DFT results

Within optB88-vdW//rev-vdW-DF2, the reaction H2O2* → 2 OH* on Mo(110) precovered with 10.7 O per nm² (1.12 nm² cell) (remark: the same calculation in rev-vdW-DF2 missed its lab check on clean surfaces' barriers; the layer has a lower arrangement that the search missed; no saddle, as the path falls straight to the products; the top lies below the separated reactants or products) is found to have an energy at the proposed path's maximum minus that of the non-interacting adsorbed products of 5.09 eV.